First-principles data

thermal ALD of Ru on Ru(0001) from Ru(acac)3, then HCHO, doses: 10 Pa for 2 s then 100 Pa for 10 s, with 5 s purges, acac: acetylacetonate | a mean-field microkinetic model on rev-vdW-DF2 (worse than guessing on published processes) (remark: this model missed its lab check; the model has no sink for the precursor's carbon, so any that stays limits growth; no growth of Ru, with solid C favoured; that may be false, as this functional puts deposition too far uphill) | net Ru growth per cycle (200 °C): 0.00 atoms/nm² | net Ru growth per cycle (300 °C): 0.015 atoms/nm² | net Ru growth per cycle (400 °C): 0.00 atoms/nm²
thermal ALD of RuSi on Ru/Si-terminated CsCl-type RuSi(110) from Ru(acac)3, then Si2H6, doses: 10 Pa for 2 s then 100 Pa for 10 s, with 5 s purges, acac: acetylacetonate | a mean-field microkinetic model on RPBE//rev-vdW-DF2 (worse than guessing on published processes) (remark: this model missed its lab check; the model has no sink for the precursor's carbon, so any that stays limits growth; saturation is unsure, as dense layers rebuild the surface; no growth of RuSi; that may be false, as this functional puts deposition too far uphill) | net Ru growth per cycle (400 °C): 0.00 atoms/nm² | net Si growth per cycle (400 °C): 0.00 atoms/nm²